Calculations on TaRh2B4 (Immm) (on the lattice of TaCo2B4) with SevenNet-0 (machine-learned potential) yield a bulk modulus B_0 of 470 GPa.
With PET-MAD-S 1.6 (machine-learned potential), we obtain for Ca2GeO4 (I4/mmm) (at 16 GPa) a bulk modulus B_0 of 218 GPa.
With HSE, we obtain for Mg2GdAg (I4/mmm) a bulk modulus B_0 of 47 GPa.
With r²SCAN, we obtain for tetragonal CuCd2GaTe4 (I-42m, no. 121) a bulk modulus B_0 of 45 GPa.
Calculations on tetragonal ordered Si0.5Sn0.5 (P-4m2, no. 115) with r²SCAN yield a bulk modulus B_0 of 63 GPa.
With r²SCAN, we obtain for orthorhombic RhCu2Al4 (Cmmm, no. 65) a bulk modulus B_0 of 142 GPa.
With GGA-PBEsol, we obtain for monoclinic V10Fe (C2/m, no. 12) a bulk modulus B_0 of 208 GPa.
With PET-OMAD-S (machine-learned potential), we obtain for monoclinic Hg5Al2 (C2/c, no. 15) a bulk modulus B_0 of 51 GPa.
Calculations on trigonal CdTiSeO6 (P-31c, no. 163) with PET-MAD-S 1.6 (machine-learned potential) yield a bulk modulus B_0 of 136 GPa.
With PET-OMat-S (machine-learned potential), we obtain for tetragonal Zr2RuGe2 (P4/mbm, no. 127) a bulk modulus B_0 of 151 GPa.
With SevenNet-0 (machine-learned potential), we obtain for monoclinic Fe3CoNi2 (C2/m, no. 12) (keeping the Fe3CoPd2 lattice) (remark: doubtful: it relaxed to a cell whose proportions differ from the given one's by over 8%) a bulk modulus B_0 of 115 GPa.
Calculations on Mn4Bi3 (C2/m) with PET-OMat-S (machine-learned potential) yield a bulk modulus B_0 of 50 GPa.
With SevenNet-l3i5 (machine-learned potential), we obtain for cubic TiNi5 (F-43m, no. 216) a bulk modulus B_0 of 228 GPa.
With r²SCAN, we obtain for cubic MoCo (Pm-3m, no. 221) (remark: not the ground state) a bulk modulus B_0 of 238 GPa.
With SevenNet-l3i5 (machine-learned potential), we obtain for TaAgCu4 (F-43m) (on the lattice of TaRhCu4) a bulk modulus B_0 of 236 GPa.
Calculations on cubic TiFeCoGa (F-43m, no. 216) with GGA-PBEsol yield a bulk modulus B_0 of 216 GPa.